B atom occupying an Ru site in amorphous Ru50Ti50, mean over sites by RPBE on r2SCAN geometries (remark: not checked against measurements; a learned potential made the glass; only 1 site gave a value; sites were chosen for an easy hop of the host's atom) -> solute–vacancy binding energy for an adjacent Ru vacancy (positive = attraction) -0.26 eV, energy barrier for hopping into an adjacent Ru vacancy 0.60 eV
Re atom occupying an Ru site in amorphous Ru50Zr50, mean over sites by RPBE on r2SCAN geometries (remark: not checked against measurements; a learned potential made the glass; sites were chosen for an easy hop of the host's atom) -> solute–vacancy binding energy for an adjacent Ru vacancy (positive = attraction) 0.00 eV, energy barrier for hopping into an adjacent Ru vacancy 1.20 eV